Calculated properties

hexagonal ZrMn$_6$GaPb$_5$ [P$\bar{6}$m2] / DFT (PBEsol) (remark: not the ground state) / elastic tensor component C$_{13}$: 45.78 GPa / elastic tensor component C$_{33}$: 211.2 GPa / elastic tensor component C$_{44}$: 43.56 GPa / maximum atom-resolved spin moment: 2.447 Bohr magnetons / ν (Hill average): 0.259 / longitudinal sound velocity v$_l$ (polycrystalline): 4.143 km/s
IrPb2 [Fm-3m] / sX-LDA / calculated electronic band gap: 0.0 eV
tetragonal Mg$_7$MnO$_8$ [P4/mmm] / hybrid DFT (HSE06) / calculated electronic band gap: 2.3 eV
Ti2CuAl2 [R3m], +1% uniaxial strain along [0001] / DFT (r2SCAN) / V/N: 16 A^3/atom
tetragonal Nb$_5$Cr$_4$ [I4/mmm] / SevenNet-0 (machine-learned potential) / V/N: 16 A^3/atom
tetragonal CaFe$_2$B$_2$ [I4/mmm] / HISS / magnetic moment: 0.0 Bohr magnetons per atom
C4H12AuN2O6 [C2/c, monoclinic] / r²SCAN+D3(BJ) / near-Fermi-level density of states (DOS, window half-width ≈ 0.4 eV): 0.111 states/eV per atom
monoclinic ordered ZrS$_{0.25}$Se$_{1.5}$Te$_{0.25}$ [Cm] / rev-vdW-DF2 / E$_f$: -1.2 eV/atom
monoclinic KMgCuO$_2$ [P2/c] / DFT (r2SCAN) (remark: doubtful) / orientationally averaged effective hole mass (harmonic average): 0.941 m_e
tetragonal Zr$_3$Co$_2$Cu [P4/mmm], -0.5% equibiaxial strain in (001) / DFT (r2SCAN) / V/N: 16 A^3/atom
hexagonal NbMo$_3$S$_4$Se$_4$ [P$\bar{6}$m2] / HSE06+D3(BJ) / calculated electronic band gap: 0.0 eV
ordered GeSe$_{0.5}$Te$_{0.5}$, nanosheet / rMS-RPBEl (remark: doubtful) / electron affinity (EA): 3.3 eV
monoclinic C$_4$H$_8$CuN$_2$O$_4$ [P2$_1$/c], external pressure of 6 GPa / PBEsol+SOC / magnetic moment: 0.1 Bohr magnetons per atom
TaNb4As5 [R-3m], at 6 GPa / DFT (r2SCAN) / near-Fermi-level density of states (DOS, window half-width ≈ 0.2 eV): 0.810 states/eV per atom
Cd2Ru3O8 [C2/m] / MACE-MPA-0 (machine-learned potential) (remark: without LO-TO splitting) / top zone-centre optical mode: 620 cm-1
SrMg2Li6 [Immm] / DFT (PBEsol) / E$_f$: 0.1 eV/atom
trigonal ZrSnPt$_3$Se$_{10}$ [P3m1] / rVV10 / calculated electronic band gap: 0.0 eV
IrBiO4 [C2/c] / DFT (r2SCAN) / V/N: 12 A^3/atom
γ-silicon nitride [Fd$\bar{3}$m], ε = +1.6% along [110], all other strain components zero / hybrid DFT (HSE06) / electron effective mass: 0.37 m_e; vs experimental value: Si3N4 (amorphous): electron mass = 0.5 m_e (film, approximate value)
trigonal SrCd$_2$As$_2$ [P$\bar{3}$m1], ε = +1.6% along [0001], all other strain components zero / DFT (PBEsol) (remark: without LO-TO splitting) / top zone-centre optical mode: 167 cm-1
orthorhombic Sc$_3$AsSeS [Imm2], -1% equibiaxial strain in (001) / MS-B86bl / V/N: 20 A^3/atom
hexagonal perovskite barium nickelate, -2% equibiaxial strain in (11$\bar{2}$0) / hybrid DFT (HSE06) / a: 5.578 Å / lattice parameter c: 4.683 Å / crystal density: 6.321 g/cm^3 / mean NN distance: 2.035 Å / shortest Ni–neighbor distance in the first coordination shell: 1.849 Å / maximum distance from Ni to its first-shell neighbors: 1.849 Å; vs experimental value: unstrained BaNiO3 (hexagonal, P63/mmc): a = 5.629, c = 4.811 Å
monoclinic CoRuCu$_{10}$ [Pm] / DFT (PBEsol) (remark: doubtful) / magnetic moment: 0.1 Bohr magnetons per atom
Ta4VMn5 [P4/mmm] / DFT (r2SCAN) / near-Fermi-level density of states (DOS, window half-width ≈ 0.2 eV): 0.241 states/eV per atom